Simulation summary

With r2SCAN on HSE06 geometries, we obtain for Os(Hf) in monoclinic HfO2 (charge +1, spin 3/2, about C1 symmetry, nucleus: O with 3 Hf at 2.06 to 2.13 Å, 2.77 Å from the atom with the most spin) a quadrupole coupling eQVzz/h of ¹⁷O of 1.67 MHz and a net spin on the atom (in its Voronoi cell) of 0.037 electrons.